Calculated properties

Formula	Symmetry	System	Method	Remark	Result
(101) surface of α-cristobalite SiO2 with 4.9 Q³ silanols/nm²	-	band of the symmetric C-H stretch of CH2 bonded to two C (mixed with the C-H stretch of CH bonded to two C and Ir; the higher in wavenumber of 2 such; 2 modes per cell) at the reacting site after the step O-H* + Ir(EtCp)(cod) → O-Ir(cod)* + EtCpH (cod = 1,5-cyclooctadiene), A_cell = 1.6 nm²	rev-vdW-DF2	such values missed their lab check in r2SCAN+rVV10; the product may have lower forms	harmonic wavenumber (intensity-weighted mean) 2951 cm-1
gallium nitride	-	Re substituting for Ga, charge +1, spin 1/2, about Cs symmetry, nucleus: Ga with 4 N at 1.93 to 1.98 Å, 3.28 Å from the atom with the most spin, mean of 2 alike	r2SCAN on HSE06 geometries	-	quadrupole coupling eQVzz/h of ⁶⁹Ga 11.5 MHz; net spin on the atom (in its Voronoi cell) 0.007 electrons
interstitial H near the interface of SiO2 on the polar faces of GaN	-	1.5 Å into the amorphous SiO2 from interface 1, the Ga face, (0001), of GaN against SiO2, bonded to 1 O at charge +1, bonded to 1 Ga at charge -1, Fermi level at the VBM of GaN, against H2 molecules	HISS	one site in one model; not checked against measurements	formation energy (charge +1) -3.17 eV; formation energy (charge -1) 2.79 eV
carbon	Fd-3m	Mo on a lattice site, q = +2, Mo relaxed off-site, no electron–phonon scattering, defect density 1e20 cm⁻³, T = 300 K, relaxation time approximation	HSE06 (partly with r2SCAN force constants) + T-matrix and Boltzmann transport	the same calculation in r2SCAN missed its lab check on dopants that give free carriers; from a small supercell, whose images affect the defect strongly	phonon frequency (below which 50% of the heat is carried) 4.8 THz; phonon mean free path (below which 50% of the heat is carried) 770 nm
amorphous 10:1:1 indium-gallium-zinc oxide	-	H atom (neighbours Ga at 1.64 Å (which has 3 O), In at 2.30 Å (5 O); nearest O at 2.83 and 2.85 Å) at an O vacancy holding one H (charge +1; as H on metal; the missing O was bonded to 3 In and 1 Ga; nearest metals Ga at 1.9 Å, In at 2.3 Å, In at 2.5 Å, In at 2.8 Å and In at 3.5 Å)	DFT (r2SCAN)	such values missed their lab check, which had only other elements; a learned potential made the glass	quadrupole coupling C_Q of ²H 0.058 MHz; field-gradient asymmetry η 0.17
bare NiSi(010), in the setting Pnma, whose b is the shortest axis	-	C atom (in C8H24N4Ta; bonded to 3 H and N; one of 8 alike) of reacted Ta(NMe2)5 (split into C8H24N4Ta (on Ni and Si) and C2H6N (on Ni and Si)), coverage 0.44 per nm²	r2SCAN ΔSCF on r2SCAN+rVV10 geometries	not checked against measurements; the thin slab distorts; the surface is metastable, as it has a lower form; other products may be lower; a charge-transfer final state, so the main line may lie higher	core-level C 1s binding-energy shift (relative to C bonded to 3 H and N in gaseous Ta(NMe2)5, after adding the adsorbate-free surface's work function) 0.44 eV; final-state (screening) part of the C 1s shift (relative to C bonded to 3 H and N in gaseous Ta(NMe2)5, after adding the adsorbate-free surface's work function) -1.50 eV
cleavage of SiH4* into SiH3* and H* on CsCl-structured RuSi(110) with Ru/Si termination and 8.2 preadsorbed Cl per nm²	-	lateral cell area: 0.97 nm²	harmonic transition-state theory on rev-vdW-DF2	this method missed its lab check on clean surfaces' barriers; the layer has a lower arrangement that the search missed; the surface itself rearranges; the layer rearranges into a higher form than its reference, and a lower one may exist; the search may have missed a lower arrangement of the layer; any barrier to entering the layer is left out	log10 of the reaction probability per collision from the gas (300 °C, if the layer doesn't block it) -0.8
a single Al adatom at an A step (with a square microfacet) of Re(0001)	-	-	transition-state theory on RPBE with r2SCAN+rVV10's prefactor	the same calculation in r2SCAN+rVV10 missed its lab check on barriers	rate per path of hopping along the step's foot (25 °C) 940 s⁻¹; rate per path of hopping along the step's foot (100 °C) 89000 s⁻¹; rate per path of hopping along the step's foot (250 °C) 1.6e+07 s⁻¹; rate per path of hopping along the step's foot (400 °C) 2.9e+08 s⁻¹
clean InN(0001)-(2×2) surface with In adatoms	-	neutral Y atom on In's site, lateral cell area of 1.30 nm²	r2SCAN+rVV10	this method missed its lab check; its electronic state is in doubt	segregation energy from the fifth atomic layer to an adatom's place (negative if favourable) 3.20 eV; segregation energy from the fifth atomic layer to the top atomic layer (a site that bears an adatom) (negative if favourable) 0.08 eV; segregation energy from the fifth atomic layer to the top atomic layer (a threefold site) (negative if favourable) -0.24 eV; segregation energy from the fifth atomic layer to the third atomic layer (negative if favourable) -0.08 eV
copper dialuminide	I4/mcm	unsupported (110) film with a thickness of 0.99 nm, made, 9-layer slab, Al-terminated on both sides, outermost Al–Al interlayer spacing 1.35 Å before relaxation, ordered Cl adlayer on the top surface at 4.9 atoms/nm², transport along [001] at 300 K, projected onto atomic spheres	DFT (r2SCAN)	-	share of the ballistic conductance (layer 6 from the top, Al) 4.8 %; share of the ballistic conductance (layer 7 from the top, Cu) 28.5 %; share of the ballistic conductance (layer 8 from the top, Al) 4.4 %; share of the ballistic conductance (layer 9 from the top, Al) 10.8 %
surface reaction CH2CHCH_ads → CHCHCH_ads + H_ads on single-crystal Pt(111)	-	-	harmonic transition-state theory on RPBE//rev-vdW-DF2	-	log10 of the forward rate constant in s⁻¹ (200 °C) 4.4; log10 of the forward rate constant in s⁻¹ (300 °C) 6.0; log10 of the forward rate constant in s⁻¹ (400 °C) 7.1; log10 of the backward rate constant in s⁻¹ (300 °C, per site at unit coverages) 7.0
CH3OH* dissociation to CH3O* and H* on Ir(111) with 1.9 preadsorbed methylcyclopentadienyl groups per nm²	-	lateral cell area: 1.61 nm²	harmonic transition-state theory on RPBE//rev-vdW-DF2	any barrier to entering the layer is left out	log10 of the reaction probability per collision from the gas (300 °C, if the layer doesn't block it) -11.4
Ge(100)(2×1) with two H atoms per dimer (one on each Ge)	-	etch step (*Ge)2(*GeH)Ge• + HCl(g) → (*Ge)2(*GeH)GeCl + H(g) (the dangling bond taking Cl from HCl), 1.28 nm² slab model	HSE06-D3(BJ)//r2SCAN+rVV10	its k-points omit Γ, so the gap may be too wide	lowest unoccupied level of the slab (after the step, with any gaseous product gone, relative to vacuum) -3.67 eV
reactant complex of the gas-phase abstraction Ru(PhEt)(chd) + F → Ru(cyclo[CH2CHCHCHCHCH])(PhEt) + HF	-	doublet; PhEt: ethylbenzene, chd: 1,3-cyclohexadiene	r2SCAN-D4//ωB97X-D3(BJ)	not checked against measurements	enthalpy at 298 K relative to the separated reactants -258.7 kJ/mol
the third transition state in the aqueous cleavage of the Si-Si bond of SiH(SiH3)2-SiH3 (a cluster model of silicon) by F⁻	-	2 further explicit waters, etchant at 1 mol/L, associative path; at this point: Si-O forms and H transfer	ωB97M-V/SMD//B3LYP-D4	-	intrinsic atomic orbital charge on the central Si 0.72 e; intrinsic atomic orbital charge on the leaving Si -0.09 e; Si-O Wiberg bond order (forming bond) 0.27
m-zirconia	-	C substituting for O, oxygen site having 3 zirconium neighbours, mean distance 2.09 Å, excess of spin-up over spin-down worth 2 μB at charge +2 and 1 μB at charge +1, charge +1 relaxed to a metastable form	DFT (r2SCAN)	one charge is never the lowest (negative U); the spin is unsure; such values missed their lab check	emission width at 0 K (electron capture at charge +2) 0.51 eV
layered hexagonal (held flat) AlN with Mg on 8.33% of the cation sites and Ti on 8.33% of the cation sites	-	clamped to the wurtzite phase's (0001) plane at +3% biaxial strain, one quasi-random Al40Mg4Ti4N48 cell	r2SCAN+rVV10	-	mean Bader charge of Al 2.53 e; mean Bader charge of Mg 1.70 e; mean Bader charge of Ti 2.06 e; mean Bader charge of N -2.42 e
Tb-doped polar orthorhombic Hf0.5Zr0.5O2 (Pca2₁) with Tb on 18.8% of cation sites and charge-compensating vacancies on 4.69% of O sites	-	stress-free, one Hf13Zr13Tb6O61 SQS, homogeneous ferroelectric reversal, oxygen shifting across the cation planes via the Pbcm phase	DFT-PBEsol	not checked against measurements; the polar phase is strongly distorted; a more distorted form of the stress-free polar phase is lower	switching barrier 125.0 meV per formula unit; energy of the reversed state relative to the start, with the dopants left in place 36.7 meV per formula unit; spontaneous polarization (half the charge switched along c) 71.3 μC/cm²
clean TiN(100) surface	-	ordered monolayer of the phosphonic acid C6H6F9O3P (R-PO(OH)2 → RPO3H* + ½ H2, R = 1H,1H,2H,2H-perfluorohexyl), coverage 2.8 molecules nm⁻², 1 per surface cell	BEEF-vdW on rev-vdW-DF2 geometries	not checked against measurements	reaction energy per molecule (from the uncoated surface and the gas, negative if favourable) -2.94 eV; work function of the uncoated surface 3.15 eV
the aqueous cleavage of the Si-C bond of SiF3-C≡CH (a cluster model of a low-k film, as made or after a plasma) by OH⁻	-	3 further explicit waters, etchant at 1 mol/L, associative path	DLPNO-CCSD(T)/CBS//B3LYP-D4 plus ωB97M-V/SMD solvation	this method missed its lab check	Gibbs energy of the reactant complex relative to the separated reactants (25 °C) 29.5 kJ/mol; Gibbs energy of the first intermediate relative to the separated reactants (adduct, 25 °C) -82.4 kJ/mol; Gibbs energy of the second transition state relative to the separated reactants (Si-C breaks, 25 °C) 3.7 kJ/mol; Gibbs energy of the second intermediate relative to the separated reactants (with the bond broken and a new group on the center, 25 °C) -10.6 kJ/mol; Gibbs energy of the product complex relative to the separated reactants (25 °C) -141.1 kJ/mol
amorphous Ga-Zn-O with Ga:Zn = 1:5	-	O atom (bonded to 1 Ga and 2 Zn; 2.95 Å from the defect) at an O vacancy holding one H (charge +1; as H on metal; the missing O was bonded to 1 Ga and 3 Zn; nearest metals Ga at 1.8 Å, Zn at 2.1 Å, Zn at 2.6 Å, Zn at 2.8 Å and Ga at 3.2 Å)	DFT (r2SCAN)	such values missed their lab check; a learned potential made the glass	quadrupole coupling C_Q of ¹⁷O 5.06 MHz; field-gradient asymmetry η 0.38
gallium interstitial in hydrogenated SiCN glass, 21 at.% hydrogen	-	defect charge 0, ensemble average over cells	PBEsol on r2SCAN geometries	not checked against measurements; the glass is a bond-switching model; the guest binds to a flaw of the glass in some cells; charge or spin leaves the guest in some cells	barrier to migrate 10 Å from its lowest site 2.45 eV
added fluorine atom in amorphous W2C	-	averaged over cells	DFT (r2SCAN)	not checked against measurements; the glass itself settled at a site, which makes this unsure; a most stable site has a host atom moved to another place, and a lower one may have been missed; the search's rougher settings may have chosen the wrong site or path; the chain of hops may not join up in DFT; an unconverged hop may be higher; a learned potential made the glass	zero-point correction to the activation energy of diffusion 0.00 eV
amorphous InGaZnO4 with 6.9 OH/nm²	-	loss peak (mostly the O-H stretch of weakly hydrogen-bonded OH bonded to Ga) in the infrared difference spectrum (after less before, reacting groups only, field normal to the surface, 20 cm-1 line width) of the step O-H* + O-SiH2(NHtBu)* → (O)2SiH2* + tBuNH2 (earlier: SiH2(NHtBu)2 binds at O-H and loses NHtBu as tBuNH2), A_cell = 1.2 nm²	r2SCAN+rVV10	not checked against measurements; one small patch, and a learned potential made the glass; the product may have lower forms	infrared intensity lost (per cell, as that of one line of the same height) 17 km/mol
elementary step Al(CH3)2Cl2* → Al(CH3)Cl2* + CH3* on RuAl(110) with mixed Al/Ru termination	-	-	harmonic transition-state theory on rev-vdW-DF2	this method missed its lab check on barriers; further bonds break past the saddle	log10 of the backward rate constant in s⁻¹ (300 °C, per site at unit coverages) 7.6
bulk solid phase of CuCl2	C2/m	etch reaction CuCl2(s) + Htfac(g) → CuCl(tfac)(g) + HCl(g) (tfac = trifluoroacetylacetonate)	HSE06-D3(BJ)//r2SCAN+rVV10	only r2SCAN+rVV10 has a lab check's verdict	overall reaction energy per atom removed 1.75 eV
bare Au(100) following fluorine adsorption, 5.9 × 10¹⁴ cm⁻² F added	-	removal of one surface atom as AuF(g), A = 1.34 nm² per surface cell	rev-vdW-DF2//r2SCAN+rVV10	not checked against measurements; an upper bound	removal energy (at the easiest site found, with any ligands taken from the surface) 3.23 eV
corundum (alumina)	-	N substituting for O neighboring an interstitial Cu atom, charge +1, C1 symmetry, atom: the defect's N, with 4 Al and 1 Cu as neighbours	PBEsol at r2SCAN's lattice	-	single-atom (Einstein) wavenumber (stiffest axis, with all other atoms held, 80-site cell, one k-point) 736 cm-1
reaction Ti(N(CH3)2)2Cl2* → Ti(N(CH3)2)Cl2* + N(CH3)2* on Si-terminated C54-TiSi2(111) precovered with 13.9 H per nm²	-	lateral cell area: 1.36 nm²	optB88-vdW//rev-vdW-DF2	the same calculation in rev-vdW-DF2 missed its lab check on clean surfaces' barriers; the surface itself rearranges; the layer rearranges into a higher form than its reference, and a lower one may exist; may include a further rebuilding of the surface; getting through the layer probably has a higher barrier	activation barrier from the adsorbed reactant 0.53 eV; energy of the transition state relative to the gas-phase reactant -0.34 eV
a-HfO2-coated a-InGaZn4O7	-	Hf atom (bonded to 6 O at 1.98 to 2.15 Å; 2.5 Å from the defect's centre; 1.2 Å into the amorphous HfO2 from the interface) at an O vacancy with added H (charge +3; 1.0 Å into the amorphous HfO2 from the interface) in a stack	HSE06 ΔSCF	atoms' shifts narrowly missed their lab check; one small model of the interface; includes a wider rearrangement of the stack; atoms move off their sites; the passivant doesn't stay bonded at the defect; the frozen core made Hf's shifts 21% too large in test molecules	core-level Hf 4f binding-energy shift (relative to the same atom without the defect) 0.35 eV
gaseous Sn(OEt)4	-	name: tetraethoxotin	ωB97M-V//ωB97X-D3(BJ)	-	O 2p share of the extra electron's orbital in the relaxed anion 33 %; Sn 5s share of the extra electron's orbital in the relaxed anion 28 %; Sn 5p share of the extra electron's orbital in the relaxed anion 25 %; root-mean-square radius of the extra electron's orbital in the relaxed anion 2.0 Å
amorphous LaAlO3 network	-	reaction Al-O + CH3OH → Al-OCH3 + H-O of one molecule with one Al-O bond, at one 1.72 Å bond of the attacked AlO4 unit, selected for low transition-state energy, the leaving O bound to 1 Al and 2 La at 103° and 143° from the bond	transition-state theory on r2SCAN+rVV10	not checked against measurements; a learned potential made the glass; other bonds change too; the search is unsure in glasses with a metal; includes the molecule's move from another atom, where it may react more easily; rough, as the saddle's unstable mode wasn't resolved; the attacked bond doesn't fully break; a higher saddle may lie on the way; no tunnelling or back reaction	log10 of the rate constant in s⁻¹ (once the molecule is beside the bond, 400 °C) 9.3; log10 of the rate constant in s⁻¹ (once the molecule is beside the bond, 900 °C) 11.0